First-principles data

Q: What does hybrid DFT (HSE06) give for monoclinic Cd$_3$Ga$_2$HfO$_8$ [Cm, monoclinic]?
A: The lattice parameter a is 17.98 Å, the unit cell dimension b is 3.354 Å and the unit cell dimension c is 6.009 Å.

Q: What does DFT (r2SCAN) give for substitutional Se on the As site (SeAs) in tetragonal AgIn$_3$As$_2$S$_2$ [P$\bar{4}$m2, tetragonal] (substituted fraction x = 1/8)?
A: The lattice parameter a is 4.249 Å, the unit cell dimension c is 11.90 Å, the mean dopant-site bond length (CN = 4) is 2.738 Å and the change in average atomic volume is 1.221 %.

Q: What does DFT (r2SCAN) give for Sb substituting for Cd (next to 3 S and 1 Se) in Mg3Cd3S2Se4 [P3m1] (1 in 12)?
A: The lattice parameter a is 4.237 Å, the unit cell dimension c is 20.61 Å, the mean dopant-site bond length (CN = 4) is 2.837 Å and the change in average atomic volume is 1.278 %.

Q: What does DFT (r2SCAN) give for W substituting for Nb (3-fold site) in Nb2CuCS2 [P3m1] (1 in 8)?
A: The lattice parameter a is 3.360 Å, the unit cell dimension c is 8.971 Å, the mean dopant-site bond length (CN = 3) is 2.152 Å and the change in average atomic volume is -0.478 %.